According to PBE+D3(BJ), Cl substituting for S in demicheleite-(I) (BiSI) in Pnma (1 in 8) has a substitution energy of 0.30 eV.